r2SCAN meta-GGA gives Ba2Sr2MnFeTa2O12 (No. 115) a density of 7.11 g/cm³, an energy above competing phases of 22 meV/atom and a cohesive energy of 6.24 eV/atom.
optB86b-vdW predicts that Zn2In2S5 (No. 160) has a density of 4.34 g/cm³ and an energy above competing phases of 72 meV/atom.
r2SCAN+rVV10 gives Cu4AlP2 (No. 166) a density of 5.80 g/cm³, an energy above competing phases of 224 meV/atom, a cohesive energy of 3.94 eV/atom and a states at Fermi level of 0.27 per eV per atom.
DFT (PBEsol) gives LaFeGa2Al4 (P4/mmm) a density of 5.14 g/cm³, an energy above competing phases of 59 meV/atom and a states at Fermi level of 0.48 per eV per atom.
r2SCAN meta-GGA predicts that NaLaAu2As2 (No. 58) has a density of 8.45 g/cm³, an energy above competing phases of -9 meV/atom, a cohesive energy of 3.80 eV/atom and a states at Fermi level of 0.04 per eV per atom.
r2SCAN meta-GGA gives Y2BeSi2 (No. 12) a density of 4.24 g/cm³, an energy above competing phases of 134 meV/atom, a cohesive energy of 4.93 eV/atom and a states at Fermi level of 0.44 per eV per atom.
r2SCAN meta-GGA predicts that MgCu2Ag (Fm-3m) has a density of 7.40 g/cm³, an energy above competing phases of 114 meV/atom, a cohesive energy of 3.08 eV/atom and a states at Fermi level of 0.29 per eV per atom.
r2SCAN+rVV10 gives BiP2O6F (No. 2) a density of 4.63 g/cm³, an energy above competing phases of 37 meV/atom and a cohesive energy of 4.99 eV/atom.
r2SCAN meta-GGA gives BeAl2SiN4 (No. 7) a density of 3.27 g/cm³, an energy above competing phases of 19 meV/atom and a cohesive energy of 5.85 eV/atom.
r2SCAN meta-GGA predicts that Mg4HfN4 (No. 58) has a density of 4.98 g/cm³, an energy above competing phases of 72 meV/atom and a cohesive energy of 4.78 eV/atom.
r2SCAN meta-GGA predicts that SrMg5Ge3 (Cmcm) has a density of 3.42 g/cm³, an energy above competing phases of 65 meV/atom, a cohesive energy of 2.83 eV/atom and a states at Fermi level of 0.03 per eV per atom.
r2SCAN meta-GGA gives Cu6Sn (No. 148) a density of 9.19 g/cm³, an energy above competing phases of 40 meV/atom, a cohesive energy of 3.76 eV/atom and a states at Fermi level of 0.23 per eV per atom.
r2SCAN+rVV10 predicts that GaP3N6 (No. 14) has a density of 3.57 g/cm³, an energy above competing phases of -72 meV/atom and a cohesive energy of 4.83 eV/atom.
r2SCAN meta-GGA predicts that MnPt2 (P4/mmm) has a density of 16.60 g/cm³, an energy above competing phases of 68 meV/atom, a cohesive energy of 5.39 eV/atom and a states at Fermi level of 0.31 per eV per atom.
r2SCAN meta-GGA gives In2Ta2O5 (No. 63) a density of 6.82 g/cm³, an energy above competing phases of 120 meV/atom, a cohesive energy of 6.16 eV/atom and a states at Fermi level of 0.13 per eV per atom.
r2SCAN meta-GGA gives Ti3Sn8 (No. 47) a density of 7.00 g/cm³, a cohesive energy of 3.83 eV/atom and a states at Fermi level of 0.27 per eV per atom.
r2SCAN meta-GGA predicts that SrHF (F-43m) has a density of 3.65 g/cm³ and a cohesive energy of 4.09 eV/atom.
r2SCAN+rVV10 gives FeInIrS5 (No. 12) a density of 6.31 g/cm³, an energy above competing phases of 40 meV/atom and a cohesive energy of 4.40 eV/atom.
r2SCAN meta-GGA gives BaSnMoO6 (Pna21) a density of 5.93 g/cm³, an energy above competing phases of 153 meV/atom and a cohesive energy of 5.42 eV/atom.
r2SCAN meta-GGA gives Sr4CoFeN4 (No. 11) a density of 4.71 g/cm³, an energy above competing phases of 39 meV/atom, a cohesive energy of 4.28 eV/atom and a states at Fermi level of 0.08 per eV per atom.
r2SCAN meta-GGA predicts that Mn3FeB2 (Fmm2) has a density of 6.97 g/cm³, an energy above competing phases of 101 meV/atom, a cohesive energy of 4.67 eV/atom and a states at Fermi level of 0.49 per eV per atom.
r2SCAN+rVV10 predicts that ZnGaSnSb3 (I-4) has a density of 5.68 g/cm³, an energy above competing phases of 3 meV/atom and a cohesive energy of 2.88 eV/atom.
r2SCAN meta-GGA predicts that Sc3Ti4N8 (I4/mmm) has a density of 4.57 g/cm³, an energy above competing phases of 191 meV/atom, a cohesive energy of 6.35 eV/atom and a states at Fermi level of 0.12 per eV per atom.
r2SCAN meta-GGA gives MnScN2 (No. 14) a density of 5.04 g/cm³, an energy above competing phases of 19 meV/atom, a cohesive energy of 5.57 eV/atom and a states at Fermi level of 0.04 per eV per atom.